Crystal, System, Theory, Remark, Result
hydrogen-terminated silicon (110) surface with a single hydrogen atom on every outermost silicon atom, "ordered monolayer of the alkene C8H8 (Si-H* + R-CH=CH2 → Si-CH2CH2R*, R = phenyl), Γ = 3.19 molecules nm⁻², 2/cell", rev-vdW-DF2, -, average number of bonds to the surface 1 per molecule; average C(molecule)–Si(surface) bond distance 1.92 Å
clean AlN(101̄0), "ordered monolayer of the carboxylic acid C8H8O2 (R-COOH → RCOO* + H*, R = benzyl, H* on a surface anion), Γ = 2.59 molecules nm⁻², 2/cell", rev-vdW-DF2, -, average number of bonds to the surface 2 per molecule; average O(molecule)–Al(surface) bond distance 1.89 Å
bare w-ZnO(101̄0), "ordered monolayer of the carboxylic acid C8H8O2 (R-COOH → RCOO* + H*, R = benzyl, H* on a surface anion), Γ = 2.39 molecules nm⁻², 2/cell", rev-vdW-DF2, -, average number of bonds to the surface 2 per molecule; average O(molecule)–Zn(surface) bond distance 2.03 Å
bare Au(111) substrate, "ordered monolayer of the carboxylic acid C7H6O2 (R-COOH → RCOO* + ½ H2, R = phenyl), Γ = 3.43 molecules nm⁻², 1/cell", rev-vdW-DF2, without the herringbone reconstruction, average number of bonds to the surface 2 per molecule; average O(molecule)–Au(surface) bond distance 2.24 Å
"rutile TiO₂, clean (110) surface", "ordered monolayer of the carboxylic acid C7H6O2 (R-COOH → RCOO* + H*, R = phenyl, H* on a surface anion), Γ = 3.49 molecules nm⁻², 2/cell", rev-vdW-DF2, sensitive to the slab's thickness, average number of bonds to the surface 1.5 per molecule; average O(molecule)–Ti(surface) bond distance 2.04 Å
"bare tetragonal SrTiO3(001), SrO-ended", "ordered monolayer of the thiol C6H6S (R-SH → RS* + H*, R = phenyl, H* on a surface anion), Γ = 4.95 molecules nm⁻², 3/cell", rev-vdW-DF2, "protons moved, so the layer isn't quite the equation's product", average number of bonds to the surface 2 per molecule; average S(molecule)–Sr(surface) bond distance 3.10 Å
clean GaN(101̄0), "ordered monolayer of the phosphonic acid C12H11O3P (R-PO(OH)2 → RPO3H* + H*, R = biphenyl-4-yl, H* on a surface anion), Γ = 2.43 molecules nm⁻², 2/cell", rev-vdW-DF2, "protons moved, so the layer isn't quite the equation's product", average number of bonds to the surface 2 per molecule; average O(molecule)–Ga(surface) bond distance 1.85 Å
bare Ir(111) substrate, "ordered monolayer of the phosphonic acid C6H7O3P (R-PO(OH)2 → RPO3* + H2, R = phenyl), Γ = 3.93 molecules nm⁻², 2/cell", rev-vdW-DF2, -, average number of bonds to the surface 3 per molecule; average O(molecule)–Ir(surface) bond distance 2.07 Å